Computed values

Formula	Space group	System	Functional	F adsorption energy (r2SCAN) [eV]
(130) AlCo6Mn5 surface	Cmmm	slab: large	r2SCAN meta-GGA	-1.414